a (101̄0)-oriented trigonal GaN₃Sc₂ surface (P3̄m1) (10.9 Å film) was studied in DFT-PBE, where its surface energy per unit area equals 2.56 J m-2.
Within DFT-PBEsol, a (010)-oriented monoclinic NiPdSi₂ surface (P2₁/m) (10.2 Å film) is found to have a surface energy per unit area of 1.82 J m-2.
a (110)-oriented cubic AlFe₂Si surface (Fm3̄m) (3.9 Å film) was studied in PET-OMat-S (machine-learned potential), where its surface energy per unit area equals 1.83 J m-2.
Within DFT-PBE, the (110) surface of CoPdNi (I4mm) (3.7 Å film) (remark: doubtful: it includes the strain energy of another functional's geometry) is found to have a surface energy per unit area of 2.13 J m-2.
Within PW91, a (111)-oriented cubic Au₃Cd surface (Pm3̄m) (9.7 Å film) (remark: doubtful: it includes the strain energy of another functional's geometry) is found to have a surface energy per unit area of 0.62 J m-2.
a (101̄1)-oriented rhombohedral AgAl₄ surface (R3̄m) (5.0 Å film) was studied in vdW-DF2 (remark: doubtful: it includes the strain energy of another functional's geometry), where its surface energy per unit area equals 0.62 J m-2.
The (001) surface of Ni3Sn4 (C2/m) (15.3 Å film) was studied in MACE-MPA-0 (machine-learned potential), where its surface energy per unit area equals 0.84 J m-2.
The (010) surface of CdZn4S4Te (R3m) (4.0 Å film) was studied in MACE-MPA-0 (machine-learned potential), where its surface energy per unit area equals 0.20 J m-2.
Within PET-OMAD-S (machine-learned potential), a (111)-oriented cubic Ru₃Ta surface (Pm3̄m) (4.5 Å film) is found to have a surface energy per unit area of 2.45 J m-2.
The (10-10) surface of Ta2N (P-3m1) (8.1 Å film) was studied in DFT (LDA) (remark: doubtful: it includes the strain energy of another functional's geometry), where its surface energy per unit area equals 3.62 J m-2.
Within r2SCAN+rVV10, a (101)-oriented tetragonal Ge₂Ni₂Sr surface (I4/mmm) (11.5 Å film) (remark: doubtful: it includes the strain energy of another functional's geometry) is found to have a surface energy per unit area of 1.30 J m-2.
a (100)-oriented monoclinic Pb₃Se₂SnTe₂ surface (C2/m) (7.2 Å film) was studied in vdW-DF-C09 (remark: doubtful: it includes the strain energy of another functional's geometry), where its surface energy per unit area equals 0.63 J m-2.
a (110)-oriented chalcopyrite As₂BeSi surface (15.1 Å film) was studied in LAK (remark: doubtful: it includes the strain energy of another functional's geometry), where its surface energy per unit area equals 1.02 J m-2.
a (010)-oriented B27 SiTi surface (5.4 Å film) was studied in DFT (LDA) (remark: doubtful: it includes the strain energy of another functional's geometry), where its surface energy per unit area equals 2.37 J m-2.
a (001)-oriented monoclinic O₂Zr surface (P2₁/c) (10.4 Å film) was studied in DFT-PBE (remark: doubtful: it includes the strain energy of another functional's geometry), where its surface energy per unit area equals 1.21 J m-2. Experimentally, O2Zr (monoclinic, P21/c) has a mean surface energy of 2.9 J/m² (surface enthalpy, hydrated surface, averaged over facets, calorimetry on nanoparticles).
Within PBEsol+D3(BJ), a (110)-oriented cubic AlAuGa surface (F4̄3m) (8.5 Å film) (remark: doubtful: it includes the strain energy of another functional's geometry) is found to have a surface energy per unit area of 1.59 J m-2.
a (110)-oriented rock-salt InN surface (Fm3̄m) (10.0 Å film) was studied in DFT (LDA) (remark: doubtful: it includes the strain energy of another functional's geometry), where its surface energy per unit area equals 1.73 J m-2.
The (11-20) surface of MgGeN2 (P3m1) (6.4 Å film) was studied in PET-OMat-S (machine-learned potential), where its surface energy per unit area equals 1.10 J m-2.
a (100)-oriented orthorhombic Ge₂NiTi surface (Pmn2₁) (7.7 Å film) was studied in MACE-MPA-0 (machine-learned potential), where its surface energy per unit area equals 1.24 J m-2.
a (111)-oriented cubic PRu₂ surface (Fm3̄m) (9.5 Å film) was studied in vdW-DF (remark: doubtful: it includes the strain energy of another functional's geometry), where its surface energy per unit area equals 1.65 J m-2.
Within DFT-PBEsol, a (010)-oriented C54 Si₂Ti surface (10.2 Å film) is found to have a surface energy per unit area of 2.19 J m-2.
Within PET-MAD-S 1.6 (machine-learned potential), the (100) surface of ZnSnN2 (Pca21) (5.9 Å film) is found to have a surface energy per unit area of 1.26 J m-2.
a (0001)-oriented hexagonal close-packed Tl surface (8.3 Å film) was studied in DFT-PBEsol (remark: doubtful: it includes the strain energy of another functional's geometry), where its surface energy per unit area equals 0.41 J m-2. In the lab, Tl (phase not stated) shows a mean surface energy of 0.56 J/m² (553 K).
Within r2SCAN+D3(BJ), a (112̄0)-oriented trigonal As₃GaIn₂ surface (P3m1) (6.4 Å film) (remark: doubtful: it includes the strain energy of another functional's geometry) is found to have a surface energy per unit area of 0.73 J m-2.